DFT results

According to RPBE, the Pd8Ba2As (010) surface (#38) has an E_ads(O) from RPBE of 0.30 eV, an E_ads(C) from RPBE of 2.84 eV and a RPBE adsorption energy of C relative to that of O of 2.541 eV. According to r2SCAN meta-GGA, θ-CuGa2 (P4/mmm) has a ΔHf of -0.08 eV/atom. According to DFT (PBEsol), AgTi4C3 (#194) has a net magnetic moment μ of 0.00 Bohr magnetons per atom. At the r2SCAN+rVV10 level, vanadium ditelluride (#12) shows a sliding energy barrier of 3.58 meV/Å² and a sliding energy barrier (higher value if there are two interlayer gaps) of 3.58 meV/Å². According to r2SCAN, for its lowest face, SnZr2Y (#63) has a surface energy of 0.80 J/m^2 and a work function of 2.90 eV. At the r2SCAN meta-GGA level, the InZn16Y2 (0001) surface (#160) shows a r2SCAN molecular adsorption energy of CH4 of -0.20 eV. At the r2SCAN+rVV10 level, the AlMg4 (10-1) surface (#12) shows a surface energy per unit area of 0.78 J/m^2. At the r2SCAN meta-GGA level, Rh15Te16 (#10) shows a density of 9.35 g cm⁻³, a decomposition energy ΔEd (compound minus competing phases) of 42 meV per atom, an E_coh of 4.17 eV/atom and a Fermi-level density of states of 0.56 per eV per atom. At the r2SCAN meta-GGA level, TiTa6W5 (Immm) shows a shear modulus G of 85 GPa and an elastic modulus of 229 GPa. According to r2SCAN meta-GGA, the α-copper pyroarsenate (110) surface has an energy of hydrogen adsorption with the regularized-restored SCAN (r²SCAN) functional of -0.76 eV. According to r2SCAN+U+rVV10, 2H-CuScO2 (P63/mmc) has a shear modulus G of 46 GPa and an elastic modulus of 126 GPa. At the r2SCAN meta-GGA level, Pd31MnLa16B32C16 (#121) shows an atomic volume of 13.4 Å^3/atom. According to r2SCAN meta-GGA, the NiHf2P (10-1) surface (#11) (NM calculation) has an E_vac − EF of 4.15 eV. At the r2SCAN meta-GGA level, the ε-titanium monoxide (10-11) surface shows a surface energy per unit area of 1.73 J/m^2. At the r2SCAN meta-GGA level, CuTi5 (#65) shows a net magnetic moment μ of 0.00 Bohr magnetons per atom. At the HSE06 hybrid DFT level, BeHgTe2 (#122) shows a calculated minimum direct band gap of 1.91 eV and a calculated band gap including spin-orbit coupling of 1.59 eV. At the r2SCAN meta-GGA level, Bi15YO24 (#6) shows an ε∞ (r2SCAN) of 5.66. At the r2SCAN+rVV10 level, AgC3ON3 (Pbca) shows a shear modulus G of 6 GPa and an elastic modulus of 17 GPa. According to HSE06 hybrid DFT, Sn2Be2As3P (#5) has a calculated electronic band gap of 1.36 eV. According to r2SCAN (on a learned potential's structures, which DFT didn't relax again where its forces were small, with any size correction from that potential's own relaxations), zircon-type tantalum borate has a lowest energy barrier for long-range migration of interstitial H of 0.565 eV. According to r2SCAN meta-GGA, BeCu2SiSe4 (#121) has an atomic volume of 19.7 Å^3/atom. According to r2SCAN+rVV10, the AuGa3N20O56 (010) surface (#5) (remark: perhaps lowered by a distortion) has a surface energy per unit area of 0.23 J/m^2. According to r2SCAN+rVV10, Tc2NbTi (#225) has a net magnetic moment μ of 0.00 Bohr magnetons per atom. According to r2SCAN+rVV10, ZrNb3C4 (R-3m) has a bulk elastic modulus of 295 GPa. At the HSE06 hybrid DFT level, cubic lead zirconate shows a net magnetic moment μ of 0.00 Bohr magnetons per atom. According to r2SCAN meta-GGA, Al2Mo (#139) (remark: the magnetic order is undecided) has an absolute spin polarisation at the Fermi level of 15 % and an energy advantage of parallel spin alignment over the best alternative arrangement of 0.0 meV per magnetic atom. According to r2SCAN meta-GGA, D022 tantalum trialuminide (#139) has a density of 6.95 g cm⁻³, a decomposition energy ΔEd (compound minus competing phases) of -119 meV per atom, an E_coh of 5.05 eV/atom and a Fermi-level density of states of 0.16 per eV per atom. In experiments on it, the density is 6.74 g/cm³ (tetragonal, theoretical density) and the cohesive energy is 4.79 eV per atom (DO22, derived from heat of formation). At the the study of doping limits (r2SCAN, against HSE06's band edges) level, GaCd2CuSe4 (#121) shows an n-type doping limit below the CBM of 0.054 eV and a p-type Fermi-level pinning energy above the valence-band maximum of 0.46 eV. At the DFT-LDA level, cobalt at an interstitial site in Ru2Ge3 (#60) shows a partial atomic volume of a single added Co atom of 10.9 Å3 and a difference in total cell magnetic moment (with minus without one interstitial Co atom) of 0.90 Bohr magnetons. According to r2SCAN+rVV10, against HSE06's band edges, interstitial Ni in Ag2CdSiTeSe3 (Cm) has a donor transition level below the conduction band minimum of 0.88 eV and a deepest defect level measured from the nearest band edge of 0.33 eV. According to r2SCAN meta-GGA, the Ta3LaO9 (010) surface (#62) has a surface energy per unit area of 1.27 J/m^2. According to HSE06 hybrid DFT, InZnAsSe (#160) has an atomic volume of 26.1 Å^3/atom.